First-principles data

Ga7P6As in Cm, monoclinic by PET-MAD-S 1.6 (machine-learned potential) → bulk modulus 76 GPa
simple cubic Bi in Pm-3m by RPBE+D3 → bulk modulus 50 GPa; vs expt.: Bi (R-3m): bulk modulus 31.5 GPa (300 K)
InAl4P5 in R3m, rhombohedral by SevenNet-l3i5 (machine-learned potential) → bulk modulus 74 GPa
CdHgZnTe3 in P3m1, trigonal by PET-MAD-S 1.6 (machine-learned potential) → bulk modulus 41 GPa
rock-salt ScP in Fm-3m by DFT-PBEsol → bulk modulus 105 GPa
Nb2CGe in R-3m by SevenNet-0 (machine-learned potential) → bulk modulus 186 GPa
ZnSiBi2 in P3m1, trigonal by PET-MAD-S 1.6 (machine-learned potential) → bulk modulus 42 GPa
Fe2Co3PdNi2 in Pmm2, orthorhombic by EAM (force field) → bulk modulus 157 GPa
PtAu in Pm-3m, cubic by DFT (LDA) → bulk modulus 243 GPa
CdO in Fm-3m, cubic by DFT-PBEsol → bulk modulus 147 GPa; vs expt.: bulk modulus 140 GPa
Heusler MnRh2Sn in Fm-3m by PET-OMat-S (machine-learned potential) → bulk modulus 167 GPa
Cd3SSe2 in I-4m2, tetragonal by DFT (r2SCAN) → bulk modulus 55 GPa